DFT results

Nb-1212 (Sr2GdCu2NbO8) (I4/mcm, No. 140) by r²SCAN+U → average Bader volume of Sr 16.2 Å^3, average Bader volume of Gd 13.6 Å^3, average Bader volume of Cu 9.5 Å^3, average Bader volume of Nb 8.8 Å^3, average Bader volume of O 12.6 Å^3
monoclinic Sc3PtGa3 (C2/m, No. 12) by r2SCAN meta-GGA → average Bader volume of Sc 12.2 Å^3, average Bader volume of Pt 26.6 Å^3, average Bader volume of Ga 23.3 Å^3
tetragonal ScMgPt6 (P4/mmm, No. 123) by r2SCAN meta-GGA → average Bader volume of Sc 9.0 Å^3, average Bader volume of Mg 5.0 Å^3, average Bader volume of Pt 18.3 Å^3
trigonal ordered Cs1.5Na0.5HgH4 (P-3m1, No. 164) by r2SCAN meta-GGA → average Bader volume of Cs 39.5 Å^3, average Bader volume of Na 10.9 Å^3, average Bader volume of Hg 30.1 Å^3, average Bader volume of H 13.4 Å^3
triclinic Li2SrZrCl8 (P-1, No. 2) by r²SCAN+rVV10 → average Bader volume of Li 3.7 Å^3, average Bader volume of Sr 19.4 Å^3, average Bader volume of Zr 11.6 Å^3, average Bader volume of Cl 33.9 Å^3
triclinic KSnO2 (P-1, No. 2) by r2SCAN meta-GGA → average Bader volume of K 19.6 Å^3, average Bader volume of Sn 18.8 Å^3, average Bader volume of O 15.9 Å^3
Zn2V3O8 (P1) by r²SCAN+U → average Bader volume of Zn 10.6 Å^3, average Bader volume of V 6.9 Å^3, average Bader volume of O 12.4 Å^3
cubic YCu3Ni4O12 (Im-3, No. 204) by r²SCAN+U → average Bader volume of Y 11.4 Å^3, average Bader volume of Cu 8.7 Å^3, average Bader volume of Ni 7.1 Å^3, average Bader volume of O 10.0 Å^3
orthorhombic ordered Ba0.5Sr0.5Fe2O4 (Cmc2_1, No. 36) by r²SCAN+U → average Bader volume of Ba 22.8 Å^3, average Bader volume of Sr 18.5 Å^3, average Bader volume of Fe 9.8 Å^3, average Bader volume of O 15.9 Å^3
rhombohedral FrCmTe2 (R-3m, No. 166) by r²SCAN+rVV10 → average Bader volume of Fr 44.7 Å^3, average Bader volume of Cm 22.6 Å^3, average Bader volume of Te 48.7 Å^3
cubic ScMgZnGa (F-43m, No. 216) by r2SCAN meta-GGA → average Bader volume of Sc 12.3 Å^3, average Bader volume of Mg 6.1 Å^3, average Bader volume of Zn 24.4 Å^3, average Bader volume of Ga 28.5 Å^3
trigonal LaInWO6 (P-31c, No. 163) by r2SCAN meta-GGA → average Bader volume of La 19.5 Å^3, average Bader volume of In 11.6 Å^3, average Bader volume of W 8.6 Å^3, average Bader volume of O 14.8 Å^3
rhombohedral Ta2GeC (R3m, No. 160) by r2SCAN meta-GGA → average Bader volume of Ta 13.1 Å^3, average Bader volume of Ge 18.8 Å^3, average Bader volume of C 11.3 Å^3
InNbO4 (P2/c) by r2SCAN meta-GGA → average Bader volume of In 11.5 Å^3, average Bader volume of Nb 9.1 Å^3, average Bader volume of O 13.0 Å^3
tetragonal BaCu4TiO(PO4)4 (P4/nmm, No. 129) by r²SCAN+U → average Bader volume of Ba 25.0 Å^3, average Bader volume of Cu 10.8 Å^3, average Bader volume of Ti 7.8 Å^3, average Bader volume of P 2.7 Å^3, average Bader volume of O 14.3 Å^3
monoclinic Fe5Pd2Pt5 (C2/m, No. 12) by r2SCAN meta-GGA → average Bader volume of Fe 10.4 Å^3, average Bader volume of Pd 15.0 Å^3, average Bader volume of Pt 17.7 Å^3